First-principles data

* a regular As-As bond near the interface of Al2O3 on As-terminated In0.5Ga0.5As(001), 1.2 Å into the In0.5Ga0.5As from interface 2, the lower As-terminated (001) face of In0.5Ga0.5As against Al2O3, total charge 0, reaction: among the atoms of As-As + HF, a step that breaks As-H, As-As and Al-F and forms As-As, As-H, Al-O, Al-F, O-Al and Al-F: HISS + transition-state theory with a kT/h prefactor (remark: one path at one site in one model; a more direct path may be much lower; not checked against measurements) log₁₀ of the forward reaction rate (s⁻¹) including zero-point energy at 125 °C -3.6, log₁₀ of the forward reaction rate (s⁻¹) including zero-point energy at 400 °C 3.4, common logarithm of the zero-point-corrected back-reaction rate in s⁻¹ at 125 °C -15.8, common logarithm of the zero-point-corrected back-reaction rate in s⁻¹ at 400 °C -3.9
* Ge dangling bond with two Ge and one Si back-bond near the SiO2/Si0.25Ge0.75(001) interface, the Si0.25Ge0.75 relaxed, 0.5 Å into the Si0.25Ge0.75 from interface 2, total charge 0, reaction: Ge-H → H in one of that atom's back bonds: HSE06 + transition-state theory with a kT/h prefactor (remark: one path at one site in one model; this method missed its lab check) log₁₀ of the forward reaction rate (s⁻¹) including zero-point energy at 125 °C -4.7, log₁₀ of the forward reaction rate (s⁻¹) including zero-point energy at 400 °C 2.7